| Formula | Functional | Remark | Log10 of the forward rate constant in s⁻¹ (200 °C) | Log10 of the forward rate constant in s⁻¹ (300 °C) | Log10 of the forward rate constant in s⁻¹ (400 °C) | Log10 of the backward rate constant in s⁻¹ (300 °C, per site at unit coverages) |
|---|---|---|---|---|---|---|
| CH2C(C)C(C)CH2O(ads) → CH2C(C)C(C)CH2(ads) + O(ads) on the Ru(0001) surface | harmonic transition-state theory on optB88-vdW//rev-vdW-DF2 | the same calculation in rev-vdW-DF2 missed its lab check on barriers | 9.0 | 9.7 | 10.3 | -1.1 |